DFT results

[MACE-MPA-0+D3(BJ) (machine-learned potential)] InAlS₃ (Cm, monoclinic): volume = 20 Å³/atom
[GGA-PBEsol] ThRhSi₃ (I4mm, tetragonal), neutral Si-on-Rh antisite, 25-atom cell: density of states within about 0.4 eV of the Fermi level = 0.480 states/eV per atom
[GGA-PBEsol] YScAl₂N₄ (R-3m, rhombohedral), neutral Y-on-Al antisite, 32-atom cell: mean outward shift of the defect site's first shell of neighbours = 0.127 Å, largest shift of a host atom = 0.133 Å
[r²SCAN] Mg₂AsH (P4/mmm, tetragonal), Se incorporated on the As sublattice, 1 in 8: density of states within about 0.4 eV of the Fermi level = 0.063 states/eV per atom
[GGA-PBEsol] ordered Ge₀.₅Si₀.₅O₂ (C222₁, orthorhombic), (110) facet, 10.0 Å film: surface energy = 1.0 J/m2
[HSE] GaSc₂Al₃N₆ (Amm2, orthorhombic): theoretical widest gap near the Fermi level = 2.877 eV, theoretical gap between filled and empty levels = 2.877 eV
[DFT-LDA] MoFe2B4 (Immm): net moment = 0.2 μB/atom
[DFT-LDA] FeCo₂ (P-3m1, trigonal), (0001) facet, 12.3 Å film: net moment = 1.9 μB/atom